When a W atom (in Cl4W; bonded to 4 Cl, and to O of the surface) of the adsorbed product of the step O-H* + WCl5 → O-WCl4* + HCl on hydroxylated α-Al2O3(0001) (15.3 bridging OH/nm²) (coverage = 0.73/nm2) is calculated with r2SCAN ΔSCF on r2SCAN+rVV10 geometries (remark: not checked against measurements; the product may have lower forms; less sure, as electrons probably drifted into a level that the hole pulls down; about the mean of a spin-split line; less sure for a transition metal in a compound), the W 4f7/2 CLS relative to W coordinated to 6 F in an isolated WF6 molecule is -6.68 eV and the final-state term of ΔBE(W 4f7/2) vs. gas-phase WF6 (reference W bonded to 6 F) is -2.01 eV. We ran PBEsol ΔSCF on r2SCAN+rVV10 geometries on a W atom (in ClO2W; bonded to 2 O and Cl, and to Cu of the surface) of reacted WO2Cl2 (split into ClO2W (on Cu) and Cl (on Cu)) on uncovered (111) face of copper (coverage = 1.14/nm2) (remark: not checked against measurements; other products may be lower; less sure for a transition metal in a compound) and found that its work-function-corrected W 4f7/2 BE shift (adsorbate-free surface Φ added) relative to W coordinated by 2 O and 2 Cl in gas-phase WO2Cl2 is -4.18 eV. We ran RPBE ΔSCF on r2SCAN+rVV10 geometries on a W atom (bonded to 4 N, and to N of the surface) of intact adsorbed W(NtBu)2(NMe2)2 on bare cubic TaN(100), distorted (coverage 0.65 per nm²) (remark: not checked against measurements; the thin slab distorts; the surface is metastable, as it has a lower form; the slab is probably too thin, so it may be 0.4 eV off; at best metastable, as a reacted form is lower; a bond of the surface opens; less sure for a transition metal in a compound) and found that its core-level W 4f7/2 binding-energy shift (relative to W bonded to 4 N in gaseous W(NtBu)2(NMe2)2, after adding the adsorbate-free surface's work function) is -1.98 eV.